Calculated properties

hybrid DFT (HSE06) predicts that ZnHCl in #14 has a calculated electronic band gap of a single layer of 5.46 eV.
hybrid DFT (HSE06) gives NpS<sub>2</sub>I<sub>2</sub> in #12 a calculated electronic band gap of a single layer of 2.16 eV.
hybrid DFT (HSE06) predicts that AlCrSe3 in Cmc21 has a calculated electronic band gap of a single layer of 1.42 eV.
r²SCAN+rVV10 gives Be<sub>4</sub>(P<sub>2</sub>S<sub>6</sub>)<sub>3</sub> in #12 a calculated electronic band gap of a single layer of 2.04 eV.
r²SCAN+rVV10 gives In4Te3Se in Pmn21 a calculated electronic band gap of a single layer of 1.14 eV, a calculated minimum vertical band gap of the free-standing layer of 1.35 eV and a calculated monolayer bandgap with SOC of 1.12 eV.
hybrid DFT (HSE06) predicts that hafnium nitride bromide in #166 has a calculated electronic band gap of a single layer of 3.02 eV.
r²SCAN+rVV10 predicts that UZr<sub>2</sub>Se<sub>6</sub> in #162 has a calculated electronic band gap of a single layer of 0.34 eV, a calculated minimum vertical band gap of the free-standing layer of 0.53 eV and a calculated monolayer bandgap with SOC of 0.30 eV.
r²SCAN+rVV10 gives strontium hydride iodide in #129 a calculated electronic band gap of a single layer of 4.44 eV, a calculated minimum vertical band gap of the free-standing layer of 4.58 eV and a calculated monolayer bandgap with SOC of 4.31 eV.